monoclinic Bi4Sb2Te9 (space group Cm)
functional: r²SCAN+D4
electron band mass: 0.11 mₑ

tetragonal PbCa2BaO (space group P4/mmm)
functional: SevenNet-l3i5 (machine-learned potential)
cell volume per atom: 27.4 Å³ per atom

rhombohedral ZnMgO2 (space group R-3m), (11-20) facet, 4.5 Å slab
functional: PBE
IP: 4.00 eV

hexagonal SnC (space group P6_3mc), neutral vacancy on the Sn sublattice (V(Sn)) (site 2 of 2), 32-site supercell
functional: PBE+D3(BJ)
remark: doubtful: the cell isn't fully relaxed
calculated largest energy gap near the Fermi level: 0.348 eV
calculated HOMO-LUMO gap: 0.000 eV